Calculated properties

Formula & Functional & Remark & Orientation-averaged mobility of holes at 300 K [cm²/(V s)] & lab value \\
\hline
zinc-blende InN & PBEsol on HSE06 bands with spin–orbit coupling & doubtful & 96.99 & InN (wurtzite, P63mc): hole mobility = 30 cm²/(V s) (300 K) \\